## H-for-O substitution in the Ti3AlC(001)/a-HfO2/Ti3AlC(001) stack, 1.8 Å from the outermost atomic plane of the electrode at interface 1, coordinated by 1 Al and 2 Hf, 7.2×10¹³ cm⁻²
HSE06 results
remark: one site in one model; run without spin; not checked against measurements
formation energy at the metal gate Fermi level, chemical potentials from H2 and O2 molecules: 5.17 eV

## nitrogen on oxygen's site in a stack of monoclinic ZrO2(010) sandwiched between TiN(001) electrodes with 5.5 more oxygen atoms per nm², within the monoclinic ZrO2 layer, d = 10.0 Å from the electrode's outermost plane, interface 1, 3 Zr neighbours, 9.2×10¹³ cm^-2
HSE06 results
remark: one site in one model; not checked against measurements
formation energy at the metal gate Fermi level, chemical potentials from N2 and O2 molecules: 4.05 eV

## V_O in the a-SiO2/Ru(0001) stack (two Ru(0001) electrodes, O excess of 1.1 nm⁻²), 2.0 Å from the outermost atomic plane of the electrode at interface 1, coordinated by 1 Ru and 1 Si, 10.5×10¹³ cm⁻²
LAK results
remark: one site in one model; not checked against measurements
defect formation energy, EF set by the metal electrode, μ from the total energy of the O2 molecule: 3.51 eV
O scavenging energy, site to electrode interstitial (negative if favorable): 4.38 eV
O transfer energy from this site to the nearer interface (negative = favourable): 0.44 eV

## interstitial Cl in a stack of amorphous Al2O3 between Mo(110) electrodes, 2.6 Å from the electrode's outer plane at interface 1, 8.9×10¹³ per cm²
r2SCAN results
remark: one site in one model; not checked against measurements
defect formation energy, EF set by the metal electrode, μ from the total energy of the Cl2 molecule: -1.79 eV

## V_O in the a-SiO2/Mo(110) stack (two Mo(110) electrodes, O excess of 1.8 nm⁻²), 1.6 Å from the outermost atomic plane of the electrode at interface 2, coordinated by 3 Mo and 1 Si, 8.9×10¹³ cm⁻²
LAK results
remark: one site in one model; only metastable here; includes a wider rearrangement of the stack; not checked against measurements
defect formation energy, EF set by the metal electrode, μ from the total energy of the O2 molecule: 4.81 eV
O scavenging energy, site to electrode interstitial (negative if favorable): 3.79 eV

## O vacancy in a stack of orthorhombic Hf0.5Zr0.5O2 between W(001) electrodes with 6.0 more O per nm², 1.4 Å from the outermost atomic plane of the electrode at interface 2, coordinated by 1 Hf and 2 W, 7.5×10¹³ cm⁻²
r2SCAN results
remark: one site in one model; the defect moves or rebonds away from this site; includes another atom's leaving its site; not checked against measurements
defect formation energy, EF set by the metal electrode, μ from the total energy of the O2 molecule: 3.91 eV
O scavenging energy, site to electrode interstitial (negative if favorable): 3.81 eV
O transfer energy from this site to the nearer interface (negative = favourable): 0.67 eV

## N on O's site in a stack of amorphous Al2O3 between W(110) electrodes with 6.2 more O per nm², 1.2 Å from the electrode's outer plane at interface 1, at a site bonded to 1 Al + 3 W, 8.8×10¹³ per cm²
PBEsol results
remark: one site in one model; not checked against measurements
formation energy at the metal gate Fermi level, chemical potentials from N2 and O2 molecules: 1.86 eV

## O_i in a supercell of m-HfO2(001) between TaN(001) electrode slabs, depth in electrode 3.4 Å (from interface 1), sheet density 7.5×10¹³ cm⁻²
LAK results
remark: one site in one model; includes a wider rearrangement of the stack; not checked against measurements
defect formation energy, EF set by the metal electrode, μ from the total energy of the O2 molecule: -2.14 eV

## an O vacancy in a stack of monoclinic HfO2(010) between Pt(111) electrodes, 2.1 Å from the electrode's outer plane at interface 2, at a site bonded to 3 Hf + 1 Pt, 9.4×10¹³ per cm²
HSE06 results
remark: one site in one model; run without spin; not checked against measurements
defect formation energy, EF set by the metal electrode, μ from the total energy of the O2 molecule: 2.41 eV
O scavenging energy, site to electrode interstitial (negative if favorable): 3.57 eV
O transfer energy from this site to the nearer interface (negative = favourable): 0.00 eV

## V_O in the a-HfO2/W(110) stack (two W(110) electrodes, O excess of 6.2 nm⁻²), site in the amorphous HfO2 film with 4 Hf bonds, 3.6 Å from the electrode's outermost plane at interface 2, 8.8×10¹³ cm⁻²
HSE06 results
remark: one site in one model; not checked against measurements
defect formation energy, EF set by the metal electrode, μ from the total energy of the O2 molecule: 6.23 eV
O scavenging energy, site to electrode interstitial (negative if favorable): 6.81 eV
O transfer energy from this site to the nearer interface (negative = favourable): 2.23 eV

## O interstitial in an amorphous SiO2 stack between TiN(001) electrodes with 1.7 nm⁻² excess O, z = 6.3 Å from the electrode's outer plane, interface 1, within a-SiO2, 8.6×10¹³ cm⁻²
LAK results
remark: one site in one model; a lone defect's would differ; only one void was searched; not checked against measurements
defect formation energy, EF set by the metal electrode, μ from the total energy of the O2 molecule: 0.54 eV

## Al on Mo's site in a stack of monoclinic HfO2(010) between Mo(110) electrodes, electrode plane in contact with the oxide, interface 1, first shell of 10 Mo + 1 O, defect coverage 9.4×10¹³ cm⁻²
LAK results
remark: one site in one model; not checked against measurements
formation energy at the electrode's Fermi level (against fcc Al and bcc Mo): -1.03 eV

## N vacancy in a stack of orthorhombic Hf0.5Zr0.5O2 between TiN(111) electrodes, located in the electrode at a distance of 1.2 Å from interface #1, CN = 6 (Ti), areal concentration 6.3×10¹³ cm⁻²
PBEsol results
remark: one site in one model; not checked against measurements
defect formation energy, EF set by the metal electrode, μ from the total energy of the N2 molecule: 3.31 eV

## oxygen vacancy in TaN(001)/a-SiO2/TaN(001) stack with 4.0 extra O atoms per nm², site in the amorphous SiO2 film with 2 Si bonds, 3.9 Å from the electrode's outermost plane at interface 1, 8.0×10¹³ cm⁻²
r2SCAN results
remark: one site in one model; not checked against measurements
defect formation energy, EF set by the metal electrode, μ from the total energy of the O2 molecule: 5.39 eV
O transfer energy from this site to the nearer interface (negative = favourable): 1.69 eV

## Al-for-N substitution in the TiN(001)/a-Al2O3/TiN(001) stack, 1.8 Å from the outermost atomic plane of the electrode at interface 1, coordinated by 1 Al and 5 Ti, 8.6×10¹³ cm⁻²
HSE06 results
remark: one site in one model; the defect moves or rebonds away from this site; includes a wider rearrangement of the stack; a hybrid's energy for a metal is a doubtful reference; not checked against measurements
formation energy at the electrode's Fermi level (against fcc Al and N2 molecules): 5.75 eV

## O interstitial in a metal–insulator–metal stack of amorphous SiO2 with Pt(111) electrodes, N = 9.9×10¹³ cm⁻², 2.0 Å from the electrode's outermost plane at interface 1
HSE06 results
remark: one site in one model; run without spin; not checked against measurements
defect formation energy, EF set by the metal electrode, μ from the total energy of the O2 molecule: -1.41 eV

## oxygen vacancy in TiN(001)/m-HfO2(010)/TiN(001) stack with oxygen content raised by 3.7 atoms per nm², within the monoclinic HfO2 layer, d = 10.0 Å from the electrode's outermost plane, interface 1, 3 Hf neighbours, 9.4×10¹³ cm^-2
LAK results
remark: one site in one model; includes a wider rearrangement of the stack; not checked against measurements
defect formation energy, EF set by the metal electrode, μ from the total energy of the O2 molecule: 6.29 eV
scavenging energy to move this site's O into the electrode (negative if favourable), on an inner site of the electrode's N, which is pushed towards the interface or into it: 7.56 eV
gettering energy of this site's O at pre-existing N vacancies in the electrode (negative = favorable): 2.11 eV
O transfer energy from this site to the nearer interface (negative = favourable): 4.02 eV

## F on O's site in a stack of amorphous Al2O3 between Ru(0001) electrodes, 2.4 Å from the electrode's outer plane at interface 1, at a site bonded to 2 Al + 1 Ru, 10.5×10¹³ per cm²
LAK results
remark: one site in one model; not checked against measurements
formation energy at the metal gate Fermi level, chemical potentials from F2 and O2 molecules: 0.07 eV

## O-vacancy defect in a sandwich of Pt(111), amorphous Al2O3 and Pt(111), 2.3 Å from the outermost atomic plane of the electrode at interface 1, coordinated by 2 Al and 1 Pt, 9.9×10¹³ cm⁻²
HSE06 results
remark: one site in one model; only metastable here; run without spin; not checked against measurements
defect formation energy, EF set by the metal electrode, μ from the total energy of the O2 molecule: 3.29 eV
O scavenging energy, site to electrode interstitial (negative if favorable): 4.14 eV
O transfer energy from this site to the nearer interface (negative = favourable): 2.48 eV

## F replacing O in amorphous HfO2 between ruthenium (0001) electrodes, site in the amorphous HfO2 film with 3 Hf bonds, 9.1 Å from the electrode's outermost plane at interface 1, 10.5×10¹³ cm⁻²
HSE06 results
remark: one site in one model; includes a wider rearrangement of the stack; run without spin; not checked against measurements
formation energy at the metal gate Fermi level, chemical potentials from F2 and O2 molecules: -1.47 eV

## N vacancy in a stack of amorphous Al2O3 sandwiched between TaN(001) electrodes, with an excess of 4.8 O per nm², located in the electrode at a distance of 4.4 Å from interface #1, CN = 6 (Ta), areal concentration 8.0×10¹³ cm⁻²
LAK results
remark: one site in one model; not checked against measurements
defect formation energy, EF set by the metal electrode, μ from the total energy of the N2 molecule: -0.44 eV

## Al on Hf's site in a stack of amorphous HfO2 and amorphous SiO2 between TiN(001) electrodes with 1.7 more O per nm², 11.1 Å from the electrode's outer plane at interface 1 (with the amorphous HfO2) and 1.1 Å from the boundary between the oxides, in the amorphous HfO2, at a site bonded to 6 O, 8.6×10¹³ per cm²
r2SCAN results
remark: one site in one model; includes a wider rearrangement of the stack; a lone defect's would differ; not checked against measurements
E_f at the electrode Fermi level, relative to fcc Al and hcp Hf: 0.44 eV

## N replacing O in amorphous ZrO2 between platinum (111) electrodes, 1.0 Å from the outermost atomic plane of the electrode at interface 1, coordinated by 1 Pt and 3 Zr, 9.9×10¹³ cm⁻²
r2SCAN results
remark: one site in one model; the defect moves or rebonds away from this site; includes a wider rearrangement of the stack; not checked against measurements
formation energy at the metal gate Fermi level, chemical potentials from N2 and O2 molecules: 2.48 eV

## interstitial O in an amorphous SiO2 stack with W(110) electrodes on both sides and 1.8 extra O per nm², N = 8.8×10¹³ cm⁻², 2.0 Å from the electrode's outermost plane at interface 2
r2SCAN results
remark: one site in one model; not checked against measurements
defect formation energy, EF set by the metal electrode, μ from the total energy of the O2 molecule: -4.12 eV